{"formula": "Ag3Pt", "sg": "P4/mmm", "xc": "PET-OMAD-S (machine-learned potential)", "G_Hill [GPa]": 46.24, "isotropic Young's modulus in the Voigt–Reuss–Hill (VRH) scheme [GPa]": 125.1, "elastic constant C11 [GPa]": 237.6, "elastic constant C12 [GPa]": 74.84, "elastic constant C13 [GPa]": 121.9, "elastic constant C33 [GPa]": 166.1}
{"formula": "GeSbSe3", "sg": "R-3", "xc": "rVV10", "lowest zone-centre optic mode frequency (negative when imaginary) [cm^-1]": 34.50}